Calculated properties

second transition state in the aqueous cleavage of the Si-O bond of SiF2-O in the ring SiF2O(SiH2O)3 (a cluster model of SiO2) by HF2⁻, 3 further explicit waters, etchant at 1 mol/L, associative path; at this point: Si-F forms and 2 H transfers / ωB97M-V/SMD//B3LYP-D4 / Wiberg index of the scissile Si–O bond to the leaving group: 0.57 / IAO-derived charge of the silicon center: 1.96 e / IAO partial charge of the leaving oxygen atom: -1.00 e / Wiberg index for the partially formed Si-F bond: 0.19
alpha-Al2O3, carbon-vacancy pair (C_Al–V_Al), charge +1, spin 3/2, about C1 symmetry, nucleus: O with 3 Al at 1.87 to 1.98 Å, with the most spin / r2SCAN on HSE06 geometries (remark: a state with opposed spins is lower; the ground state is unsure; in a test radical the isotropic part was over 25% off the all-electron value) / ¹⁷O A_iso: -30.6 MHz / anisotropic part b of the ¹⁷O hyperfine interaction (A∥ = a_iso + 2b): -36.5 MHz
Cu3 cluster on Ru(0001), energetically preferred 3D or upright adsorption geometry / r2SCAN+rVV10 (remark: the program warned about an electronic state) / smallest Cu-Cu separation within the cluster: 2.31 Å / closest contact with a surface Ru atom: 2.50 Å / overall charge state of the cluster from Bader charge analysis: 0.09 e / Σm_Hirshfeld over the cluster atoms (spin only): 0.0 μ_B / cluster–substrate binding energy excluding the relaxation of the detached cluster (positive = bound): 5.94 eV
decomposition of surface-bound CHCHCHCC to surface-bound C2H2 and CHCC on silicon-terminated NbSi2(10-12) / harmonic transition-state theory on optB88-vdW//rev-vdW-DF2 (remark: the same calculation in rev-vdW-DF2 missed its lab check on barriers; the barrier may be far too high, as the path may not begin at the reactant's lowest pose) / lg(k_fwd/s⁻¹) at 200 °C: -3.8 / lg(k_fwd/s⁻¹) at 300 °C: -0.7 / lg(k_fwd/s⁻¹) at 400 °C: 1.4
the gas-phase dissociative electron attachment e⁻ + PbOF2 → PbOF + F⁻ / r2SCAN-D4//ωB97X-D3(BJ) (remark: not checked against measurements) / reaction threshold energy from thermochemistry at 0 K: -0.98 eV
gas-phase dissociative electron attachment e⁻ + SeHMe → SeMe + H⁻ / CCSD(T)//ωB97X-D3(BJ) (remark: not checked against measurements) / reaction threshold energy from thermochemistry at 0 K: 2.46 eV
Hf0.5Zr0.5O2 in the tetragonal P42/nmc structure with Be replacing 3.12% of the cations, charge-balanced by vacancies on 1.56% of the O sites, stress-free, Zr16Hf15BeO63 SQS supercell, one configuration / r2SCAN+rVV10 (remark: not checked against measurements) / pseudocubic short-axis length: 5.066 Å / length of the middle pseudocubic axis: 5.068 Å / long-axis lattice parameter of the pseudocubic cell: 5.187 Å
otherwise H-covered Si0.5Ge0.5(001)-2×1, strained to the lattice of Si (−2.0%), reaction SiHCl3(g) → SiHCl2* + Cl* (dissociative adsorption) at the two atoms of one dimer (bare Ge and bare Ge), 2.36 nm² cell / rev-vdW-DF2//r2SCAN+rVV10 (remark: r2SCAN+rVV10 missed its lab check on barriers; one random arrangement of the alloy) / E_a from the adsorbed state: 0.53 eV / E_TS − E(separated reactants): 0.11 eV / ΔE‡_rev: 1.45 eV / overall activation energy, largest rise from any state to a later one: 0.53 eV